First-principles data

When W replacing Ga, plus added F, near the interface of an amorphous Al2O3 layer on amorphous InGaZnO4 (a-InGaZnO4 side of interface 1, d = 0.5 Å) is calculated with HSE06 hybrid DFT (remark: one site in one model; includes a wider rearrangement of the stack; not checked against measurements), the energy released on binding a free F atom, with the defect in charge state +2 both before and after is 5.08 eV, the binding energy with respect to atomic F (positive = exothermic binding) at EF = EV of amorphous InGaZnO4 is 1.36 eV, the energy required to remove the F atom to a free atom, with the Fermi level at midgap of amorphous InGaZnO4 is 2.67 eV and the binding energy Eb referenced to an isolated F atom, positive for a bound state, for the Fermi level at the conduction band minimum of amorphous InGaZnO4 is 3.98 eV.
We ran HISS on an O vacancy with added F near the interface of amorphous Al2O3 on bixbyite In2O3(001) (5.2 Å into the amorphous Al2O3 from interface 1) (remark: one site in one model; the defect moves or rebonds away from this site; includes a wider rearrangement of the stack; not checked against measurements) and found that its energy released on binding a free F atom, with the defect in charge state +1 both before and after is 7.60 eV and its binding energy relative to an isolated F atom with the Fermi level at the conduction band minimum of bixbyite In2O3 (positive = bound) is 7.60 eV.
We ran HISS on an O vacancy with added F near the interface of amorphous SiO2 on amorphous InGaZnO4 (model 2) (2.3 Å into the amorphous InGaZnO4 from interface 1) (remark: one site in one model; not checked against measurements) and found that its energy released on binding a free F atom, with the defect in charge state +1 both before and after is 6.28 eV.
We ran r2SCAN meta-GGA on a Ge dangling bond (backed by two O and one Ge) with added F near the interface of GeO2 on Ge(001) (model 2) (a-GeO2 side of interface 1, d = 1.2 Å) (remark: one site in one model; the site was built around H, so may be tight; a lower structure may be missing; not checked against measurements) and found that its energy released on binding a free F atom, with the defect in charge state 0 both before and after is 5.12 eV, its binding energy referenced to a single F atom in vacuum (p-type limit with EF at the Ge VBM, positive for exothermic binding) is 4.81 eV, its BE relative to gas-phase atomic F (EF = (EC + EV)/2 of Ge, positive = favorable binding) is 4.94 eV and its E_bind (isolated F atom reference, EF = E_CBM(Ge), > 0 if bound) is 4.99 eV.
When an O vacancy with added F near the interface of SiO2 on the polar faces of GaN (SiO2/GaN interface #1 (Ga-polar, (0001)), 0.7 Å on the amorphous SiO2 side) is calculated with r2SCAN meta-GGA (remark: one site in one model; not checked against measurements), the energy released on binding a free F atom, with the defect in charge state +1 both before and after is 6.76 eV, the energy released on binding a free F atom, with the defect in charge state 0 both before and after is 5.53 eV, the energy released on binding a free F atom, with the defect in charge state -1 both before and after is 5.31 eV, the F BE w.r.t. isolated atom (Fermi level at GaN VB maximum, positive = bound) is 5.39 eV, the energy released on binding a free F atom with the Fermi level in the middle of the GaN band gap is 6.56 eV and the binding energy relative to an isolated F atom with the Fermi level at the conduction band minimum of GaN (positive = bound) is 5.53 eV.
When a •Si≡C3 center with F added close to the interface of Al2O3 with (0001)-oriented 4H-SiC (interface 1 (Al2O3 on the silicon face, (0001), of 4H-SiC), 0.9 Å into the 4H-SiC) is calculated with HISS (remark: one site in one model; the site was built around H, so may be tight; a lower structure may be missing; not checked against measurements), the energy released on binding a free F atom, with the defect in charge state 0 both before and after is 6.69 eV, the BE vs. free F atom (EF at 4H-SiC VB edge, positive = bound) is 4.72 eV, the F binding energy relative to the gas-phase atom (positive when bound, EF midway between the VBM and CBM of 4H-SiC) is 6.56 eV and the binding energy with respect to free atomic fluorine for a Fermi level at the 4H-SiC conduction-band edge (positive means favourable) is 6.06 eV.
When V_O with added F near the a-HfO2/a-InGaZn4O7 interface (a-InGaZn4O7 side of interface 2, d = 0.9 Å) is calculated with r2SCAN meta-GGA (remark: one site in one model; not checked against measurements), the energy released on binding a free F atom, with the defect in charge state +1 both before and after is 5.93 eV, the energy required to remove the F atom to a free atom, with the Fermi level at midgap of amorphous InGaZn4O7 is 5.93 eV and the binding energy Eb referenced to an isolated F atom, positive for a bound state, for the Fermi level at the conduction band minimum of amorphous InGaZn4O7 is 5.49 eV.